Simulation summary

Sc4Ni3 intermetallic in No. 12 by r2SCAN => plasma frequency 3.23 eV, rms Fermi velocity 3.44 ×10⁵ m/s, resistivity times mean free path 17.0 ×10⁻¹⁶ Ω m², lowest plasma frequency 2.92 eV, highest plasma frequency 3.52 eV, resistivity times mean free path along best axis 14.8 ×10⁻¹⁶ Ω m²
Au4GaGe in P2/m by r2SCAN => plasma frequency 6.38 eV, rms Fermi velocity 9.79 ×10⁵ m/s, resistivity times mean free path 12.5 ×10⁻¹⁶ Ω m², lowest plasma frequency 5.81 eV, highest plasma frequency 6.69 eV, resistivity times mean free path along best axis 11.2 ×10⁻¹⁶ Ω m²
SmAgAs2 in P4/nmm by r2SCAN => plasma frequency 5.06 eV, rms Fermi velocity 10.6 ×10⁵ m/s, resistivity times mean free path 22.8 ×10⁻¹⁶ Ω m², lowest plasma frequency 1.06 eV, highest plasma frequency 6.15 eV, resistivity times mean free path along best axis 15.5 ×10⁻¹⁶ Ω m²
MgAu2Zn2Ga2 intermetallic in No. 12 by r2SCAN => plasma frequency 7.28 eV, rms Fermi velocity 12.7 ×10⁵ m/s, resistivity times mean free path 12.2 ×10⁻¹⁶ Ω m², lowest plasma frequency 6.67 eV, highest plasma frequency 7.57 eV, resistivity times mean free path along best axis 11.3 ×10⁻¹⁶ Ω m²
Y3RuPt2 intermetallic in No. 65 by r2SCAN => plasma frequency 4.58 eV, rms Fermi velocity 5.97 ×10⁵ m/s, resistivity times mean free path 15.1 ×10⁻¹⁶ Ω m², lowest plasma frequency 4.14 eV, highest plasma frequency 5.21 eV, resistivity times mean free path along best axis 11.0 ×10⁻¹⁶ Ω m²
Ca3Al2Ge2 (calcium aluminum germanide) in No. 12 by r2SCAN => plasma frequency 3.05 eV, rms Fermi velocity 5.35 ×10⁵ m/s, resistivity times mean free path 29.3 ×10⁻¹⁶ Ω m², lowest plasma frequency 2.09 eV, highest plasma frequency 3.82 eV, resistivity times mean free path along best axis 19.8 ×10⁻¹⁶ Ω m²
YCo2Al3 in Imma by r2SCAN => plasma frequency 4.16 eV, rms Fermi velocity 4.68 ×10⁵ m/s, resistivity times mean free path 15.7 ×10⁻¹⁶ Ω m², lowest plasma frequency 3.91 eV, highest plasma frequency 4.49 eV, resistivity times mean free path along best axis 12.9 ×10⁻¹⁶ Ω m²
Sn2InRh2NiLa3 in No. 38 by r2SCAN => plasma frequency 2.87 eV, rms Fermi velocity 3.13 ×10⁵ m/s, resistivity times mean free path 20.7 ×10⁻¹⁶ Ω m², lowest plasma frequency 2.41 eV, highest plasma frequency 3.38 eV, resistivity times mean free path along best axis 15.8 ×10⁻¹⁶ Ω m²
La4NiSn3 intermetallic in No. 25 by r2SCAN => plasma frequency 2.02 eV, rms Fermi velocity 2.51 ×10⁵ m/s, resistivity times mean free path 32.6 ×10⁻¹⁶ Ω m², lowest plasma frequency 1.35 eV, highest plasma frequency 2.78 eV, resistivity times mean free path along best axis 18.1 ×10⁻¹⁶ Ω m²
Co3PtAl4 in P4/mmm by r2SCAN => plasma frequency 4.94 eV, rms Fermi velocity 7.21 ×10⁵ m/s, resistivity times mean free path 15.1 ×10⁻¹⁶ Ω m², lowest plasma frequency 3.89 eV, highest plasma frequency 5.39 eV, resistivity times mean free path along best axis 12.9 ×10⁻¹⁶ Ω m²
Zr2TaAl2 intermetallic in No. 127 by r2SCAN => plasma frequency 2.61 eV, rms Fermi velocity 2.63 ×10⁵ m/s, resistivity times mean free path 20.4 ×10⁻¹⁶ Ω m², lowest plasma frequency 2.48 eV, highest plasma frequency 2.86 eV, resistivity times mean free path along best axis 17.8 ×10⁻¹⁶ Ω m²
Zr3IrAu2Al3 intermetallic in No. 189 by r2SCAN => plasma frequency 2.63 eV, rms Fermi velocity 3.32 ×10⁵ m/s, resistivity times mean free path 26.2 ×10⁻¹⁶ Ω m², lowest plasma frequency 1.95 eV, highest plasma frequency 3.62 eV, resistivity times mean free path along best axis 13.0 ×10⁻¹⁶ Ω m²
Hf3TiSi4 (hafnium titanium silicide) in No. 6 by r2SCAN => plasma frequency 2.67 eV, rms Fermi velocity 4.67 ×10⁵ m/s, resistivity times mean free path 33.2 ×10⁻¹⁶ Ω m², lowest plasma frequency 2.58 eV, highest plasma frequency 2.75 eV, resistivity times mean free path along best axis 30.5 ×10⁻¹⁶ Ω m²
Y4PdZn3 intermetallic in No. 123 by r2SCAN => plasma frequency 3.75 eV, rms Fermi velocity 4.02 ×10⁵ m/s, resistivity times mean free path 15.1 ×10⁻¹⁶ Ω m², lowest plasma frequency 2.97 eV, highest plasma frequency 4.08 eV, resistivity times mean free path along best axis 13.2 ×10⁻¹⁶ Ω m²
Ba3Au2Ga4 intermetallic in No. 12 by r2SCAN => plasma frequency 3.24 eV, rms Fermi velocity 4.78 ×10⁵ m/s, resistivity times mean free path 24.7 ×10⁻¹⁶ Ω m², lowest plasma frequency 1.53 eV, highest plasma frequency 3.86 eV, resistivity times mean free path along best axis 17.0 ×10⁻¹⁶ Ω m²
Ba4Pt2I (barium platinum iodide) in No. 166 by r2SCAN+rVV10 => plasma frequency 2.36 eV, rms Fermi velocity 4.36 ×10⁵ m/s, resistivity times mean free path 39.4 ×10⁻¹⁶ Ω m², lowest plasma frequency 1.19 eV, highest plasma frequency 2.77 eV, resistivity times mean free path along best axis 29.4 ×10⁻¹⁶ Ω m²
LaZn2 intermetallic in No. 194 by r2SCAN => plasma frequency 3.59 eV, rms Fermi velocity 4.74 ×10⁵ m/s, resistivity times mean free path 19.9 ×10⁻¹⁶ Ω m², lowest plasma frequency 3.03 eV, highest plasma frequency 3.84 eV, resistivity times mean free path along best axis 18.6 ×10⁻¹⁶ Ω m²
La3Cu2Si4 (lanthanum copper silicide) in No. 12 by r2SCAN => plasma frequency 3.03 eV, rms Fermi velocity 4.14 ×10⁵ m/s, resistivity times mean free path 23.8 ×10⁻¹⁶ Ω m², lowest plasma frequency 2.13 eV, highest plasma frequency 3.75 eV, resistivity times mean free path along best axis 16.5 ×10⁻¹⁶ Ω m²
Sr2PdAu3Ga4 intermetallic in No. 115 by r2SCAN => plasma frequency 4.83 eV, rms Fermi velocity 6.47 ×10⁵ m/s, resistivity times mean free path 14.5 ×10⁻¹⁶ Ω m², lowest plasma frequency 3.36 eV, highest plasma frequency 5.41 eV, resistivity times mean free path along best axis 11.4 ×10⁻¹⁶ Ω m²
Mg8Bi intermetallic in No. 139 by r2SCAN => plasma frequency 5.89 eV, rms Fermi velocity 8.99 ×10⁵ m/s, resistivity times mean free path 13.7 ×10⁻¹⁶ Ω m², lowest plasma frequency 5.59 eV, highest plasma frequency 6.47 eV, resistivity times mean free path along best axis 11.4 ×10⁻¹⁶ Ω m²
BaCa3Pd intermetallic in No. 8 by r2SCAN => plasma frequency 2.02 eV, rms Fermi velocity 3.00 ×10⁵ m/s, resistivity times mean free path 38.9 ×10⁻¹⁶ Ω m², lowest plasma frequency 1.77 eV, highest plasma frequency 2.14 eV, resistivity times mean free path along best axis 36.0 ×10⁻¹⁶ Ω m²
CuPd2S4 in Cmmm by r2SCAN => plasma frequency 2.36 eV, rms Fermi velocity 4.67 ×10⁵ m/s, resistivity times mean free path 49.8 ×10⁻¹⁶ Ω m², lowest plasma frequency 0.81 eV, highest plasma frequency 3.85 eV, resistivity times mean free path along best axis 21.1 ×10⁻¹⁶ Ω m²
Fe4RhPd5 intermetallic in No. 12 by r2SCAN => plasma frequency 5.23 eV, rms Fermi velocity 4.18 ×10⁵ m/s, resistivity times mean free path 11.2 ×10⁻¹⁶ Ω m², lowest plasma frequency 5.04 eV, highest plasma frequency 5.33 eV, resistivity times mean free path along best axis 9.22 ×10⁻¹⁶ Ω m²
D022 Pd3Ta in No. 139 by r2SCAN => plasma frequency 4.53 eV, rms Fermi velocity 5.98 ×10⁵ m/s, resistivity times mean free path 15.0 ×10⁻¹⁶ Ω m², lowest plasma frequency 4.02 eV, highest plasma frequency 4.77 eV, resistivity times mean free path along best axis 13.9 ×10⁻¹⁶ Ω m²